| Formula | Space group | System | Functional | net magnetization [μB/atom] |
|---|---|---|---|---|
| Sn$_2$AlNi$_9$ | P4/mmm | at the lattice parameters of Pt$_9$AlSn$_2$ | N12 | 0.07 |
| Fe$_6$NiCo | Cmmm | - | DFT-r2SCAN | 2.32 |